Relaxed structures from a DFT study of NiN adsorbed on Al-terminated Ni2Al3(10-11)

They can include metastable forms and reference structures, such as a clean host or a free molecule. Learned potentials proposed many of the starting structures, and made any amorphous part.

A slab (Al60NNi31), relaxed in rev-vdW-DF2 with the first 50 atoms held:
92
Lattice="11.7163 0 0 -5.5533 10.3166 0 0 0 22.5" pbc="T T F"
Al 5.361 1.13 6
Al 1.908 3.193 6
Al -1.546 5.256 6
Al 6.716 7.32 6
Al 3.262 9.383 6
Al 2.685 0.572 6.107
Al 8.154 1.882 6.054
Al -0.769 2.635 6.107
Al 4.7 3.946 6.054
Al 7.493 4.698 6.107
Al 1.246 6.009 6.054
Al 4.039 6.762 6.107
Al -2.208 8.072 6.054
Al 0.585 8.825 6.107
Al 6.055 10.136 6.054
Ni 9.837 0.777 7.418
Ni 6.383 2.841 7.418
Ni 2.929 4.904 7.418
Ni -0.524 6.967 7.418
Ni -3.978 9.031 7.418
Ni 7.162 0.221 7.528
Ni 3.708 2.284 7.528
Ni 0.254 4.348 7.528
Ni -3.2 6.411 7.528
Ni 5.063 8.474 7.528
Al 2.598 0.427 8.839
Al -0.856 2.49 8.839
Al 7.407 4.553 8.839
Al 3.953 6.617 8.839
Al 0.499 8.68 8.839
Al 5.391 1.179 8.892
Al 8.184 1.932 8.946
Al 1.937 3.243 8.892
Al 4.73 3.995 8.946
Al -1.517 5.306 8.892
Al 1.276 6.059 8.946
Al 6.746 7.369 8.892
Al -2.178 8.122 8.946
Al 3.292 9.433 8.892
Al 6.085 10.185 8.946
Ni 7.074 0.074 10.257
Ni 3.62 2.138 10.257
Ni 0.166 4.201 10.257
Ni -3.287 6.264 10.257
Ni 4.975 8.328 10.257
Ni 0.945 1.582 10.366
Ni 9.207 3.645 10.366
Ni 5.753 5.708 10.366
Ni 2.299 7.771 10.366
Ni -1.155 9.835 10.366
Al 4.662 3.847 11.647
Al 1.201 5.931 11.641
Al -2.258 7.976 11.626
Al 6.005 10.045 11.636
Al 2.602 0.445 11.69
Al 8.092 1.786 11.681
Al -0.839 2.509 11.687
Al 7.41 4.564 11.711
Al 3.965 6.641 11.721
Al 0.529 8.724 11.745
Al 5.405 1.206 11.818
Al 1.965 3.284 11.762
Al -1.486 5.348 11.761
Al 6.768 7.402 11.758
Al 3.317 9.48 11.768
Ni -1.291 9.637 13.123
Ni 9.921 0.878 13.217
Ni 0.852 1.406 13.176
Ni 9.128 3.499 13.162
Ni 5.636 5.525 13.186
Ni 2.174 7.594 13.237
Ni -3.95 9.105 13.237
Ni 6.457 2.894 13.307
Ni 2.993 4.961 13.258
Ni -0.482 7.036 13.275
Al 2.738 0.592 14.434
Al -0.685 2.737 14.44
Al 4.585 3.675 14.443
Al 1.081 5.684 14.408
Al -2.394 7.819 14.402
Al 5.938 9.937 14.438
Al 8.156 1.8 14.543
Al 1.959 3.134 14.47
Al 7.518 4.775 14.467
Al -1.579 5.254 14.479
Al 4.038 6.764 14.503
Al 6.647 7.332 14.451
Al 3.342 9.339 14.461
Al 5.366 1.077 14.581
Al 0.528 8.768 14.568
N 0.596 10.177 15.76
Ni 7.833 0.195 16.15

A slab (Al60NNi31), relaxed in rev-vdW-DF2 with the first 50 atoms held:
92
Lattice="11.7163 0 0 -5.5533 10.3166 0 0 0 22.5" pbc="T T F"
Al 5.361 1.13 6
Al 1.908 3.193 6
Al -1.546 5.256 6
Al 6.716 7.32 6
Al 3.262 9.383 6
Al 2.685 0.572 6.107
Al 8.154 1.882 6.054
Al -0.769 2.635 6.107
Al 4.7 3.946 6.054
Al 7.493 4.698 6.107
Al 1.246 6.009 6.054
Al 4.039 6.762 6.107
Al -2.208 8.072 6.054
Al 0.585 8.825 6.107
Al 6.055 10.136 6.054
Ni 9.837 0.777 7.418
Ni 6.383 2.841 7.418
Ni 2.929 4.904 7.418
Ni -0.524 6.967 7.418
Ni -3.978 9.031 7.418
Ni 7.162 0.221 7.528
Ni 3.708 2.284 7.528
Ni 0.254 4.348 7.528
Ni -3.2 6.411 7.528
Ni 5.063 8.474 7.528
Al 2.598 0.427 8.839
Al -0.856 2.49 8.839
Al 7.407 4.553 8.839
Al 3.953 6.617 8.839
Al 0.499 8.68 8.839
Al 5.391 1.179 8.892
Al 8.184 1.932 8.946
Al 1.937 3.243 8.892
Al 4.73 3.995 8.946
Al -1.517 5.306 8.892
Al 1.276 6.059 8.946
Al 6.746 7.369 8.892
Al -2.178 8.122 8.946
Al 3.292 9.433 8.892
Al 6.085 10.185 8.946
Ni 7.074 0.074 10.257
Ni 3.62 2.138 10.257
Ni 0.166 4.201 10.257
Ni -3.287 6.264 10.257
Ni 4.975 8.328 10.257
Ni 0.945 1.582 10.366
Ni 9.207 3.645 10.366
Ni 5.753 5.708 10.366
Ni 2.299 7.771 10.366
Ni -1.155 9.835 10.366
Al 4.654 3.857 11.645
Al 1.195 5.919 11.638
Al -2.248 7.984 11.635
Al 2.619 0.452 11.707
Al 8.097 1.806 11.657
Al -0.855 2.51 11.711
Al 1.964 3.282 11.749
Al 7.42 4.571 11.709
Al 3.989 6.664 11.746
Al 6.783 7.411 11.741
Al 0.509 8.699 11.711
Al 5.992 10.045 11.656
Al 5.409 1.216 11.802
Al -1.494 5.341 11.781
Al 3.299 9.482 11.782
Ni 0.867 1.428 13.13
Ni 2.202 7.573 13.132
Ni 6.443 2.944 13.247
Ni 2.977 4.951 13.238
Ni 5.637 5.547 13.178
Ni -3.939 9.114 13.232
Ni -1.272 9.636 13.194
Ni 9.905 0.855 13.276
Ni 9.085 3.445 13.26
Ni -0.471 7.057 13.288
Al 7.973 1.526 14.445
Al 1.951 3.142 14.45
Al 1.115 5.75 14.437
Al 6.53 7.409 14.414
Al -2.436 7.756 14.396
Al 0.694 8.942 14.437
Al 3.562 9.176 14.447
Al 2.697 0.571 14.49
Al 5.271 1.164 14.543
Al -0.7 2.683 14.475
Al 4.607 3.74 14.458
Al 7.523 4.834 14.452
Al -1.535 5.227 14.494
Al 6.036 10.058 14.504
Al 3.954 6.636 14.613
N 6.774 0.359 15.337
Ni 2.122 9.382 16.23

A slab (Al60NNi31), relaxed in rev-vdW-DF2 with the first 50 atoms held:
92
Lattice="11.7163 0 0 -5.5533 10.3166 0 0 0 22.5" pbc="T T F"
Al 5.361 1.13 6
Al 1.908 3.193 6
Al -1.546 5.256 6
Al 6.716 7.32 6
Al 3.262 9.383 6
Al 2.685 0.572 6.107
Al 8.154 1.882 6.054
Al -0.769 2.635 6.107
Al 4.7 3.946 6.054
Al 7.493 4.698 6.107
Al 1.246 6.009 6.054
Al 4.039 6.762 6.107
Al -2.208 8.072 6.054
Al 0.585 8.825 6.107
Al 6.055 10.136 6.054
Ni 9.837 0.777 7.418
Ni 6.383 2.841 7.418
Ni 2.929 4.904 7.418
Ni -0.524 6.967 7.418
Ni -3.978 9.031 7.418
Ni 7.162 0.221 7.528
Ni 3.708 2.284 7.528
Ni 0.254 4.348 7.528
Ni -3.2 6.411 7.528
Ni 5.063 8.474 7.528
Al 2.598 0.427 8.839
Al -0.856 2.49 8.839
Al 7.407 4.553 8.839
Al 3.953 6.617 8.839
Al 0.499 8.68 8.839
Al 5.391 1.179 8.892
Al 8.184 1.932 8.946
Al 1.937 3.243 8.892
Al 4.73 3.995 8.946
Al -1.517 5.306 8.892
Al 1.276 6.059 8.946
Al 6.746 7.369 8.892
Al -2.178 8.122 8.946
Al 3.292 9.433 8.892
Al 6.085 10.185 8.946
Ni 7.074 0.074 10.257
Ni 3.62 2.138 10.257
Ni 0.166 4.201 10.257
Ni -3.287 6.264 10.257
Ni 4.975 8.328 10.257
Ni 0.945 1.582 10.366
Ni 9.207 3.645 10.366
Ni 5.753 5.708 10.366
Ni 2.299 7.771 10.366
Ni -1.155 9.835 10.366
Al 8.098 1.801 11.646
Al -2.266 7.995 11.634
Al 5.999 10.047 11.639
Al 2.61 0.444 11.71
Al -0.831 2.546 11.749
Al 4.661 3.86 11.658
Al 7.416 4.573 11.709
Al -1.499 5.36 11.741
Al 1.196 5.911 11.657
Al 3.971 6.628 11.712
Al 0.511 8.71 11.706
Al 3.314 9.476 11.748
Al 5.415 1.214 11.801
Al 1.978 3.273 11.778
Al 6.766 7.407 11.781
Ni 0.817 1.405 13.126
Ni 2.202 7.632 13.129
Ni 9.857 0.842 13.238
Ni 6.445 2.943 13.249
Ni 9.12 3.465 13.185
Ni -0.469 7.043 13.232
Ni -1.274 9.637 13.192
Ni 2.966 5.001 13.273
Ni 5.636 5.506 13.26
Ni -3.925 9.12 13.287
Al 2.735 0.724 14.434
Al 1.576 3.364 14.436
Al 4.468 3.618 14.447
Al -1.369 5.13 14.412
Al -2.381 7.715 14.394
Al 3.204 9.393 14.449
Al 5.896 9.908 14.442
Al 5.429 1.07 14.538
Al 8.014 1.697 14.459
Al 7.603 4.795 14.451
Al 1.19 5.96 14.506
Al 4.047 6.84 14.478
Al 6.68 7.321 14.494
Al 0.581 8.839 14.488
Al -0.837 2.491 14.626
N 4.006 2.005 15.335
Ni 2.432 2.197 16.219

A slab (Al60NNi31), relaxed in rev-vdW-DF2 with the first 50 atoms held:
92
Lattice="11.7163 0 0 -5.5533 10.3166 0 0 0 22.5" pbc="T T F"
Al 5.361 1.13 6
Al 1.908 3.193 6
Al -1.546 5.256 6
Al 6.716 7.32 6
Al 3.262 9.383 6
Al 2.685 0.572 6.107
Al 8.154 1.882 6.054
Al -0.769 2.635 6.107
Al 4.7 3.946 6.054
Al 7.493 4.698 6.107
Al 1.246 6.009 6.054
Al 4.039 6.762 6.107
Al -2.208 8.072 6.054
Al 0.585 8.825 6.107
Al 6.055 10.136 6.054
Ni 9.837 0.777 7.418
Ni 6.383 2.841 7.418
Ni 2.929 4.904 7.418
Ni -0.524 6.967 7.418
Ni -3.978 9.031 7.418
Ni 7.162 0.221 7.528
Ni 3.708 2.284 7.528
Ni 0.254 4.348 7.528
Ni -3.2 6.411 7.528
Ni 5.063 8.474 7.528
Al 2.598 0.427 8.839
Al -0.856 2.49 8.839
Al 7.407 4.553 8.839
Al 3.953 6.617 8.839
Al 0.499 8.68 8.839
Al 5.391 1.179 8.892
Al 8.184 1.932 8.946
Al 1.937 3.243 8.892
Al 4.73 3.995 8.946
Al -1.517 5.306 8.892
Al 1.276 6.059 8.946
Al 6.746 7.369 8.892
Al -2.178 8.122 8.946
Al 3.292 9.433 8.892
Al 6.085 10.185 8.946
Ni 7.074 0.074 10.257
Ni 3.62 2.138 10.257
Ni 0.166 4.201 10.257
Ni -3.287 6.264 10.257
Ni 4.975 8.328 10.257
Ni 0.945 1.582 10.366
Ni 9.207 3.645 10.366
Ni 5.753 5.708 10.366
Ni 2.299 7.771 10.366
Ni -1.155 9.835 10.366
Al 1.21 5.927 11.636
Al -2.272 7.99 11.65
Al 5.999 10.059 11.633
Al 2.603 0.445 11.711
Al 8.075 1.783 11.713
Al -0.841 2.494 11.691
Al 4.662 3.853 11.675
Al -1.464 5.362 11.722
Al 3.966 6.619 11.701
Al 0.521 8.72 11.728
Al 5.404 1.221 11.773
Al 1.961 3.286 11.766
Al 7.426 4.609 11.765
Al 6.747 7.414 11.775
Al 3.325 9.471 11.773
Ni 9.155 3.523 13.058
Ni 0.814 1.371 13.202
Ni 6.438 2.911 13.212
Ni 5.657 5.524 13.232
Ni -0.468 7.058 13.244
Ni 2.192 7.593 13.182
Ni -1.281 9.644 13.208
Ni 9.849 0.899 13.314
Ni 2.988 4.987 13.276
Ni -3.954 9.105 13.265
Al -0.717 2.758 14.422
Al -1.565 5.267 14.388
Al 1.088 5.732 14.409
Al 4.117 6.941 14.416
Al -2.35 7.826 14.449
Al 5.793 9.762 14.378
Al 2.69 0.611 14.472
Al 5.391 1.029 14.468
Al 1.895 3.16 14.466
Al 4.53 3.712 14.501
Al 6.781 7.232 14.476
Al 0.571 8.794 14.532
Al 3.077 9.502 14.465
Al 8.238 1.962 14.734
Al 7.545 4.622 14.688
Ni 6.114 2.726 15.811
N 7.799 3.285 15.99
